We ran r2SCAN meta-GGA on trigonal ordered Sr0.5Ca0.5Si2 [P-3m1] and found that its average Bader charge of Sr is 1.31 e, its average Bader charge of Ca is 1.37 e and its average Bader charge of Si is -0.67 e.